With RPBE ΔSCF on r²SCAN+rVV10 geometries, we obtain for a Cl atom (in ClHSi; bonded to Si, and to Ru of the surface) of reacted SiH2Cl2 (split into ClHSi (on O and Ru), H (on Ru) and Cl (on Ru)) on Ru(0001), with a quarter layer of O in hcp hollows (2×2) (coverage 0.99 per nm²) (remark: not checked against measurements; other products may be lower) a Cl 2p3/2 core-electron binding energy shift (ΔCEBE) relative to Cl bound to Si in an isolated SiH2Cl2 molecule once the adsorbate-free substrate's work function is added of -2.49 eV.
Calculations on a Ga atom (bonded to 4 O at 1.83 to 1.97 Å) in a-InGaZnO4 at a low density of 4.75 g/cm³ (melt-quench model no. 8, without defects) with LAK on r²SCAN geometries (remark: such values missed their lab check; a learned potential made the glass) yield a ⁷¹Ga quadrupole coupling constant (C_Q) of 21.9 MHz.
Calculations on wurtzite-type Al0.75Sc0.25N containing Si at 6.25% of cation sites and charge-balancing cation vacancies at 2.08% of cation sites (zero external stress, random alloy modelled by one Al32Sc12Si3N48 SQS) with r²SCAN+rVV10 (remark: this method missed its lab check) yield a high-frequency dielectric constant perpendicular to the c axis of 4.80 and an ε∞ (E ∥ c) of 5.02.
Calculations on the reaction Mo(Cp)* + O* → Mo(cyclo[CCHCHCHCH])* + OH* on Mo(111) with RPBE//rev-vdW-DF2 yield an activation energy relative to the separately adsorbed reactants of 1.33 eV.
With DD-PBE0 on HSE06 geometries, we obtain for a vacancy of Si in β-Si3N4 (P63/m) (charge -3, spin 1/2, about Cs symmetry, nucleus: Si with 4 N at 1.66 to 1.74 Å, 1.66 Å from the atom with the most spin) a site spin magnetisation (Voronoi-cell integration) of 0.005 electrons.
Calculations on the reaction cyclo[CH2CH2CH2CHCHCH]* → chd* + H* on Si-terminated Mo3Si(110) (chd: 1,3-cyclohexadiene) with optB88-vdW//rev-vdW-DF2 (remark: the same calculation in rev-vdW-DF2 missed its lab check) yield an Ea from the adsorbed reactant of 1.20 eV.
With PBEsol at r²SCAN's lattice, we obtain for the complex formed by a C dopant on an Al site and a C dopant on an Al site in α-alumina (R-3c, No. 167) (charge -4, C1 symmetry, local vibrational mode: the 2nd highest of 5, shared by the defect's C and C) (remark: its lab check passed, but had no case like this) a harmonic frequency of 1371 cm⁻¹.
Calculations on an In atom (bonded to 4 O; to 5 O without the defect; 3.42 Å from the defect) at an O vacancy (charge 0; the missing O was bonded to 3 In; nearest metals In at 1.5 Å, In at 2.0 Å, In at 2.3 Å, In at 3.4 Å and In at 3.6 Å) in amorphous In2O3 with LAK on r²SCAN geometries (remark: such values missed their lab check, which had only other elements; a learned potential made the glass; it may ionize in a larger cell) yield a QCC C_Q for In-115 of 263 MHz.